First-principles data

formula, space group, lab value, theory, bulk elastic modulus [GPa]
hexagonal Y2Be3As4, P-6m2, -, WC, 72
monoclinic Sb6SSe4Te4, Cm, -, PET-MAD-S 1.6+D3(BJ) (machine-learned potential), 30
cubic SnGe, F-43m, -, GFN1-xTB (tight binding), 65
hexagonal AgCuCo2, P-6m2, -, MACE-MPA-0 (machine-learned potential), 148
cubic Si3As4, P-43m, -, r2SCAN meta-GGA, 66
tetragonal Al2SbAs, P-4m2, -, PET-OMat-S (machine-learned potential), 57
orthorhombic Ta4NbHfSi12, I222, -, SevenNet-l3i5 (machine-learned potential), 181
rhombohedral SnZnPAs, R3m, -, PET-OMAD-S (machine-learned potential), 62
HfTiSi4, Amm2, -, PET-MAD-S 1.6 (machine-learned potential), 130
cubic perovskite barium stannate, -, "bulk modulus 145.87 GPa (ceramic, 298 K, 95% dense, derived from measured E and G)", MACE-MPA-0+D3(BJ) (machine-learned potential), 140
monoclinic Ni3Co3Pt2, C2/m, -, MACE-MPA-0 (machine-learned potential), 220
cubic SrSnO3, Pm-3m, -, PET-OMAD-S+D3(BJ) (machine-learned potential), 159